{"compound": "Sn2ZnF6", "space_group": "Immm", "method": "PET-MAD-S 1.6 (machine-learned potential)", "formation energy [eV/atom]": -2.38}
{"compound": "cadmium tin selenide (CdSnSe₂)", "space_group": "P6̄m2", "method": "rVV10", "formation energy [eV/atom]": -0.28}
{"compound": "BaTi2SnO6", "space_group": "P4/mmm", "method": "DFT (PBEsol)", "formation energy [eV/atom]": -2.76}
{"compound": "Ga2Al3P2As3", "space_group": "R3m", "method": "DFT (PBEsol)", "formation energy [eV/atom]": -0.42}
{"compound": "KSrCl3", "space_group": "P4/mbm", "method": "PET-OMAD-S (machine-learned potential)", "formation energy [eV/atom]": -2.28}
{"compound": "manganese iron niobium oxide (MnFe₂Nb₂O₈)", "space_group": "C2/c", "method": "PBE+U", "formation energy [eV/atom]": -2.45}
{"compound": "Rb2Fe4Zn2O7", "space_group": "P42/mnm", "method": "PBE+U", "formation energy [eV/atom]": -1.53}
{"compound": "Si₃C₂Ge", "space_group": "P3m1", "method": "DFT (PBEsol)", "formation energy [eV/atom]": 0.17}